yttrium rhodium silicide (Y2RhSi2) (space group C2/m, No. 12), (0 1 0) surface, terminated by Y2RhSi2 over Y2RhSi2 | DFT-r2SCAN | WF 3.73 eV
sodium vanadium selenide (NaVSe2) (space group R-3m, No. 166), (01-12) surface, terminated by Se over NaV | DFT-r2SCAN | WF 4.67 eV
barium ytterbium indium selenide (Ba2YbInSe5) (space group Cmc21, No. 36), (0 1 0) surface, terminated by Se over InSe | r²SCAN+rVV10 | WF 5.62 eV
B2 PdZr (1 1 1) surface (space group Pm-3m, No. 221), terminated by half a plane of Zr over Pd | DFT-r2SCAN | WF 3.21 eV
zirconium sulfide (Zr3S) (space group Cmcm, No. 63), (0 0 1) surface, terminated by ZrS over Zr | DFT-r2SCAN | WF 3.14 eV
Ti4CN3 (1 0 -1) surface (space group P2/c, No. 13), terminated by Ti4CN3 over Ti4CN3 | DFT-r2SCAN | WF 3.06 eV
vanadium chromium carbide (VCr2C2) (space group Cmcm, No. 63), (0 1 0) surface, terminated by half a plane of C over half a plane of C and 2 Cr | DFT-r2SCAN | WF 5.16 eV
Tm-Cu-Sn compound TmCuSn (space group P63/mmc, No. 194), (21-30) surface, terminated by Cu (out of CuSn) over Sn (out of CuSn) and 2 Tm | DFT-r2SCAN | WF 4.12 eV
Mg3Ir (space group P63cm), (0001) surface, ending in 3 Mg over Mg | DFT-r2SCAN | WF 3.29 eV
Nb3S5 (space group P1), (21-2) surface, ending in NbS5 over 5 Nb | DFT-r2SCAN | WF 4.16 eV
copper magnesium oxide (Cu6MgO8) (space group Fm-3m, No. 225), (3 3 1) surface, terminated by 2 O over Cu3MgO2 | DFT-r2SCAN | WF 5.98 eV
Sc8As4Se3 (0 0 1) surface (space group C2/m, No. 12), terminated by Sc4As3 over Sc4AsSe3 | DFT-r2SCAN | WF 3.48 eV
barium silver nitride (Ba6Ag2N) (space group P21/c, No. 14), (0 1 0) surface, terminated by Ba over Ba | DFT-r2SCAN | WF 2.48 eV
YMn2Si2 (space group I4/mmm), (101) surface, ending in Mn over Si | DFT-r2SCAN | WF 4.09 eV
LaAg8Al4 (space group I4/mmm), (100) surface, ending in half a plane of Ag over Ag and 4 Al | DFT-r2SCAN | WF 4.52 eV
Ti-Mo-Zn compound Ti6Mo2Zn (space group C2/m, No. 12), (0 0 1) surface, terminated by Ti over Ti and Ti | DFT-r2SCAN | WF 3.38 eV